Compound & Space group & System & Theory & Remark & Result \\
\hline
clean MgO(100) surface & - & ordered monolayer of the thiol C12H26S (R-SH → RS* + H*, R = dodecyl, H* on a surface anion), 3.79 molecules/nm², 1 per cell & rev-vdW-DF2 & protons moved, so the layer isn't quite the equation's product & no. of gauche bonds in tails 0 per cell; mean number of surface anchoring bonds 1 per molecule; adsorbate–surface S–Mg bond length 2.83 Å \\
HCl(ads) → Cl(ads) + H(ads) on Rh(211) with 5.6 Cl atoms per nm² preadsorbed & - & supercell area of 1.07 nm² & harmonic transition-state theory on RPBE//rev-vdW-DF2 & the reactant is unbound in this method, so this means little & log₁₀ of the forward rate constant k$_f$ (s⁻¹) at 200 °C 11.8; log₁₀ of the forward rate constant k$_f$ (s⁻¹) at 300 °C 12.0; log₁₀ of the forward rate constant k$_f$ (s⁻¹) at 400 °C 12.1 \\
a-InGaZnO (In:Ga:Zn = 2:1:3) & - & Zn atom (neighbours O at 1.91, 1.92, 2.11 and 2.13 Å; nearest metal Ga at 2.88 Å; 3.93 Å from the defect) at an O vacancy (charge +2; the missing O was bonded to 1 In, 1 Ga and 2 Zn; nearest metals Zn at 2.2 Å, Ga at 2.3 Å, Zn at 2.4 Å, In at 2.6 Å and Zn at 3.4 Å) & r²SCAN ΔSCF & not checked against measurements; a learned potential made the glass; without the cell's charged background, about 0.2 eV higher per unit of positive charge & zinc 2p core-level binding energy minus its mean value in the film without defects 0.10 eV \\
amorphous Ga$_2$O$_3$ & - & Ga atom (neighbours O at 1.81, 1.85, 1.87 and 1.88 Å; nearest metal Ga at 2.81 Å; 2.11 Å from the defect) at an O vacancy (charge +2; the missing O was bonded to 3 Ga; nearest metals Ga at 2.1 Å, Ga at 2.2 Å, Ga at 3.0 Å, Ga at 3.1 Å and Ga at 3.3 Å) & HSE06 on r²SCAN geometries & such values missed their lab check; a learned potential made the glass & ⁷¹Ga NMR quadrupolar coupling parameter C_Q -17.7 MHz; asymmetry η$_Q$ of the quadrupole coupling tensor 0.82 \\
amorphous InGaZnO4 with 6.9 OH per nm² & - & band of the bend of OH bonded to Al and In (the lower in wavenumber of 2 such; 2 modes per cell) at the reacting site after the step O-H* + AlMe3 → O-AlMe2* + CH4, 1.2 nm² cell & r²SCAN+rVV10 & one small patch, and a learned potential made the glass; the product may have lower forms; less sure, as it couples to atoms that were held & portion of the band attributable to the stated motion 20 % \\
the gas-phase abstraction Nb(CH3)3Cl2 + CH3 → Nb(CH2)(CH3)2Cl2 + CH4 & - & - & ωB97X-D3(BJ) & a species has a lower, rearranged form & q$_{Hirshfeld}$(Nb) in product 1 0.76 e \\
a 5-atom Ti cluster on monolayer MoSe2 & - & lowest form found, unreacted with the surface & PBEsol & the same calculation in r2SCAN+rVV10 missed its lab check; rests on an intact structure that is metastable against reacting with the surface & binding energy per atom relative to isolated adatoms (positive = bound) 1.47 eV; detachment energy of one atom to an isolated adatom 1.77 eV; ΔE per atom relative to bulk metal 1.85 eV; per-atom atomisation energy of the adsorbed cluster into gas-phase atoms, leaving the clean slab 3.97 eV; E$_{frag}$ (3 + 2 atoms, fragments adsorbed) 1.51 eV \\
hydroxylated bixbyite Y2O3(111), with 3.1 bridging OH per nm² & - & etch step HCl(g) → Cl (on 1 Y) + H (on 1 O) (HCl splitting its H-Cl bond, starting over Y and O), 1.94 nm² cell & RPBE//r²SCAN+rVV10 & not checked against measurements & reaction energy referenced to the separated reactants -1.61 eV \\
clean (10$\bar{1}$0) face of AlN & - & neutral Y atom on Al's site, 1.23 nm² supercell & r²SCAN+rVV10 & this method missed its lab check; includes a rearrangement of the surface & 6th-to-3rd-layer segregation energy, negative when segregation is favoured -0.48 eV \\
single interstitial Rh atom in a-MgSiO$_3$ & - & lowest-energy site per supercell, averaged over supercells & HSE06 on r²SCAN geometries & not checked against measurements; a learned potential made the glass & (3+/2+) CTL above the VBM 1.61 eV; (2+/+) CTL above the VBM 1.84 eV; (+/0) CTL above the VBM 3.66 eV; acceptor ionization energy (0/−) 3.82 eV \\
the aqueous cleavage of the Si-O bond of Si(OH)2F-OSiH3 (a cluster model of SiO2) by OH⁻ & - & 6 further explicit waters, etchant at 1 mol/L, associative path & PBE0-D3(BJ)/SMD//B3LYP-D4 & this method missed its lab check; the change with temperature is unreliable & common logarithm of the transition-state theory (TST) rate per bond per second in 1 molar etchant at 80 °C 3.8 \\
amorphous SiO$_2$ covered with Si-CH$_3$ at 4.1 per 100 Å² & - & one impact of a neutral 35 eV Ar atom, θ$_i$ = 0°, impact parameters 0.98 Å to H (1.2 Å above the top) and 1.54 Å to H (1.4 Å above the top), T = 0 K, depth zero at the host's topmost atom and positive inward & r²SCAN molecular dynamics & the total energy wasn't well conserved; one trajectory, not a mean; a learned potential made the glass & E$_k$(projectile) at t = 36.3 fs 14.50 eV; E$_k$(projectile) at t = 40.5 fs 12.90 eV; E$_k$(projectile) at t = 91.6 fs 9.04 eV; E$_k$(projectile) at t = 221.8 fs 1.56 eV; E$_k$(projectile) at t = 327.3 fs 1.38 eV; E$_k$(projectile) at t = 485.2 fs 1.12 eV \\
zinc-blende SiGe & F-43m & Os on Si's site, an ordered alloy, charge 0, atom: Ge with 1 Os at 2.38 Å and 3 Si at 2.41 to 2.42 Å, 2.4 Å from the defect & PBEsol ΔSCF on r²SCAN geometries & such values missed their lab check; metastable, as the same atoms form a lower defect; one k-point can split like atoms by about 0.3 eV & binding-energy shift of the Ge 2p photoemission peak from its position in the defect-free material -0.27 eV \\
bare bixbyite In2O3(111) & - & etch step *OH + *OH → *O + H2O(g) (H2O forming from OH and a neighbouring OH; once the site has reacted with 2 HF), 1.78 nm² cell & HSE06-D3(BJ)//r²SCAN+rVV10 & not checked against measurements; a better way to the gas may need less; the initial surface may have a lower form & max(E$_{later}$ − E$_{earlier}$) over all pairs of states on the reaction pathway, desorption included 2.67 eV \\
wet-etch step in which aqueous OH⁻ cleaves the SiC or SiCO model cluster SiF$_3$-CH$_2$Si(OH)$_3$ at the Si-C bond & - & 1 M etchant, 3 more waters treated explicitly, associative channel & ωB97M-V/C-PCM//B3LYP-D4 & this method missed its lab check & largest free energy barrier at 25 °C measured from the reactants or any preceding on- or off-pathway minimum 145.1 kJ/mol; common logarithm of the transition-state theory (TST) rate per bond per second in 1 molar etchant at 25 °C -12.6 \\
a free-standing (011) film of 6 cation layers cut from polar orthorhombic (Pca21) HfO2 & - & polar axis c, 1×2 cell, with 1 × (O²⁻ added on the positive face and O²⁻ taken off on the negative face) per 74 Å² cell & HSE06 on r²SCAN+rVV10 geometries & not checked against measurements; the bare film is only metastable & E(film with charges on its faces) − E(bare film), per charge pair -1.926 eV; ΔIP vs. bare film (bulk VBM reference, mean of both surfaces) -0.07 eV \\
uncovered (0001) face of ruthenium & - & C atom (bonded to 3 H and C; one of 3 alike) of intact adsorbed (2,4-dimethylpentadienyl)(ethylcyclopentadienyl)ruthenium, at a coverage of 0.99/nm² & r²SCAN ΔSCF on r²SCAN+rVV10 geometries & not checked against measurements; partly dissociated, with a bond stretched by over 18% & core-level C 1s binding-energy shift (relative to C bonded to 3 H and C in gaseous Ru(EtCp)(dmpd), C-C 1.50 Å, after adding the adsorbate-free surface's work function) -0.16 eV; initial-state part of the C 1s shift (relative to C bonded to 3 H and C in gaseous Ru(EtCp)(dmpd), C-C 1.50 Å, after adding the adsorbate-free surface's work function) 1.72 eV; final-state (screening) part of the C 1s shift (relative to C bonded to 3 H and C in gaseous Ru(EtCp)(dmpd), C-C 1.50 Å, after adding the adsorbate-free surface's work function) -1.88 eV \\
interstitial H in amorphous In-Ga-Mg oxide (In:Ga:Mg = 1:1:1) & - & 154-atom sample no. 1, Fermi level at the conduction band minimum, against ½H2 & HISS & a learned potential made the glass; the activation energy is too high, to judge by measurements on In-Ga-Zn oxides; corrected for the glass's own relaxation & sum of the lowest formation energy and the long-range migration barrier, charge +1 1.00 eV \\
CO* on Al/Co-terminated CoAl(110) precovered with 13.2 Al*/nm² & - & supercell area of 0.91 nm² & rev-vdW-DF2 & this method missed its lab check on clean surfaces & E$_{ad}$ (negative = bound) -1.37 eV; adsorption energy relative to that on the clean surface (positive = destabilized) 0.93 eV \\
a-InGaZnO (In:Ga:Zn = 1:3:2) & - & O atom (bonded to 1 In and 2 Ga at 1.83 to 2.14 Å), pristine structure from quench run 8 & r2SCAN & such values missed their lab check; a learned potential made the glass & NQCC C_Q for ¹⁷O 5.44 MHz; asymmetry η$_Q$ of the quadrupole coupling tensor 0.42 \\
the reaction Ni(dmap)2* → Ni(dmap)* + dmap* on Ni/Si-terminated NiSi(111) precovered with 1.3 dmap per nm² & - & 1.54 nm² cell, dmap: 1-dimethylamino-2-propoxide & harmonic transition-state theory on RPBE//rev-vdW-DF2 & an earlier saddle may be higher; may be too fast, as any rise to the separated fragments isn't counted & log₁₀ of the forward rate constant k$_f$ (s⁻¹) at 200 °C 6.7; log₁₀ of the forward rate constant k$_f$ (s⁻¹) at 300 °C 7.7; log₁₀ of the forward rate constant k$_f$ (s⁻¹) at 400 °C 8.4; log10 of the reactive sticking probability at 300 °C, assuming no blocking by the layer 0.0 \\
gallium nitride (GaN) & - & $\mathrm{Mn_{Ga}}$–$\mathrm{Be_{i}}$, charge-state-specific ground-state geometry & HSE06 & not checked against measurements & (2+/+) CTL above the VBM 0.75 eV; dε(+2/+1)/dP, referenced to the VBM 2 meV/GPa; pressure coefficient of the depth of the (+2/+1) charge transition level below the conduction band edge 36 meV/GPa \\
YAG garnet & - & point defect $\mathrm{Sc_{Al}}$, substitutional 16a site bonded to 6 O, mean bond length at the site 1.92 Å, chemical-potential limit that minimises the formation energy, μ_Sc − μ_Sc(elemental) = -8.15 eV, μ_Al − μ_Al(elemental) = -6.85 eV & r²SCAN with HSE06 band edges & not checked against measurements & defect formation energy at the valence band maximum (q = 0) 0.20 eV; energy of defect formation with the Fermi level at the gap centre 0.20 eV \\
a (100) superlattice of anatase TiO2 and GeO2 & - & 2 and 2 cation planes in turn, stress-free, space group Pmna, the ideal anatase cell's axes & r²SCAN+rVV10 & not checked against measurements & lattice constant a 3.727 Å; unit cell parameter b 3.764 Å; c lattice parameter 9.270 Å; formula-unit volume 32.51 Å^3 \\